{"compound": "RuIr2Co", "space_group": "Pmmm", "system": "spins up-up-down", "method": "PBEsol+SOC", "remark": "doubtful", "total energy relative to the calculation initialised with parallel magnetic moments [meV per Co atom]": 7.183}
{"compound": "Ir₅Co", "space_group": "Amm2", "system": "spins up-up-down-down", "method": "LDA (VWN)", "remark": "doubtful", "total energy relative to the calculation initialised with parallel magnetic moments [meV per Co atom]": 2.762}